## Sn4TeSeS6 (R3m)
B1WC results
calculated energy band gap: 1.06 eV

## alpha-selenious anhydride, +1.5% shear strain between [110] and [001]
rVV10 results
strain energy Es: 0.028 meV atom⁻¹
shear stress: 0.043 GPa